Calculated properties

1. h-BN, O(N), μ_tot(q = +1) = 0 μB, μ_tot(q = 0) = 1 μB: r2SCAN meta-GGA mass-weighted displacement ΔQ between the charge states (+1/0) 2.09 amu^½ Å, largest displacement of an atom between the charge states (+1/0) 0.38 Å